Calculated properties

r2SCAN gives antipolar orthorhombic Hf0.5Zr0.5O2 (Pbca) with 6.25% of the cations replaced by Y and 3.12% of the anions by H (zero external stress, random alloy modelled by one Hf15Zr15Y2O62H2 SQS) (remark: not checked against measurements) a shortest edge of the pseudocubic cell of 5.039 Å, a middle edge of the pseudocubic cell of 5.100 Å and a longest edge of the pseudocubic cell of 5.258 Å.
RPBE on r2SCAN geometries predicts that Rh migration by the vacancy mechanism in Ni2Si (Pnma) (on Ni's site, paired with a vacancy of Ni, axes b < a < c) (remark: not checked against measurements; activation energies built on it missed their lab check) has a migration barrier (along [010]) of 1.11 eV, a upper bound on the migration barrier (within the (100) plane) of 1.67 eV, a upper bound on the migration barrier (in all three dimensions) of 1.80 eV and a top of the highest hop in which the guest moves (above the lowest guest-vacancy pair) of 1.06 eV.
r2SCAN predicts that C on O's site next to Hf on Al's site in alpha-Al2O3 (R-3c) (in its lowest form at each charge) (remark: not checked against measurements) has a relaxation volume (charge +1, Fermi level at the valence band top) of 15.0 Å³, a relaxation volume (charge +1, Fermi level at the conduction band bottom) of 23.0 Å³, a slope of the formation energy with tensile biaxial strain in the (001) plane (charge +1, Fermi level at the valence band top) of -369 meV/%, a slope of the formation energy with tensile strain under uniaxial stress along [100] (charge +1, Fermi level at the valence band top, minimum over orientations) of -144 meV/% and a slope of the formation energy with tensile strain under uniaxial stress along [100] (charge +1, Fermi level at the valence band top, maximum over orientations) of -118 meV/%.
RPBE//rev-vdW-DF2 gives the reaction TaCl5* → TaCl4* + Cl* on Al-terminated Al3Ta(110) precovered with 5.0 C2H5 per nm² (1.4 nm² cell) (remark: the layer rearranges into a higher form than its reference, and a lower one may exist; no saddle was found on the path; it binds differently on the clean surface) an energy of the proposed path's top less that on the clean surface, both relative to the gas of 2.03 eV.